1. HCHO_ad → CH₂_ad + O_ad on RhSi(011) (MnP-type, Si-terminated, axes b < a < c): harmonic transition-state theory on optB88-vdW//rev-vdW-DF2 (remark: the same calculation in rev-vdW-DF2 missed its lab check on barriers) log10 of the forward rate constant in s⁻¹ (200 °C) 1.6, log10 of the forward rate constant in s⁻¹ (300 °C) 3.7, log10 of the forward rate constant in s⁻¹ (400 °C) 5.1, log10 of the backward rate constant in s⁻¹ (300 °C, per site at unit coverages) 5.4, log10 of the reaction probability per collision from the gas (300 °C) -0.4
2. amorphous SiO₂ surface with 4.1 OH groups per nm², band of the bend of OH bonded to Si (mixed with the Si-O stretch of OH bonded to Si; motion of the slab's own bonds; the lower in wavenumber of 2 such; one mode per cell) at the reacting site before the step O-H* + Si(nPr)Cl3 → O-Si(nPr)Cl2* + HCl, slab model with a cell area of 1.5 nm²: r2SCAN+rVV10 (remark: such values missed their lab check in r2SCAN+rVV10; one small patch, and a learned potential made the glass; less sure, as it couples to atoms that were held) harmonic wavenumber 830 cm-1